Simulation summary

formula & symmetry & method & average volume per atom [Å³ per atom] \\
\hline
MgSb & Pbca & r²SCAN+rVV10 & 28.2 \\
Rb$_3$Pb$_2$NiF$_9$ & P$\bar{3}$m1 & r²SCAN+U & 18.6 \\
MgZr2TiN & P4/mmm & r2SCAN meta-GGA & 17.2 \\
monoclinic Na3S6UY2 & #12 & r2SCAN meta-GGA & 23.2 \\
Cs2MgF4 & I4/mmm & r2SCAN meta-GGA & 18.4 \\
Mg$_2$Ga$_3$Al$_2$ & P$\bar{1}$ & r2SCAN meta-GGA & 18.2 \\
Cs$_2$CoMnSe$_4$ & C2/c & r²SCAN+rVV10 & 30.4 \\
ScMg$_4$Zn$_5$ & P4/mmm & r2SCAN meta-GGA & 17.5 \\
CoGa$_4$Al & I4/mcm & r2SCAN meta-GGA & 15.3 \\
LiYIn$_2$Cl$_6$ & P2$_1$/c & r²SCAN+rVV10 & 26.1 \\
Yb$_2$AlGe$_3$ & Pnma & r2SCAN meta-GGA & 21.4 \\
YMg$_3$Rh$_8$ & R3m & r2SCAN meta-GGA & 16.3 \\
NiPd$_8$Ga$_2$ & C2/m & r2SCAN meta-GGA & 14.5 \\
K$_3$La$_2$BiS$_6$ & C2/m & r²SCAN+rVV10 & 28.0 \\
AuSbTe & P3m1 & r²SCAN+rVV10 & 25.2 \\
NaPaGeO$_5$ & C2/c & r2SCAN meta-GGA & 15.2 \\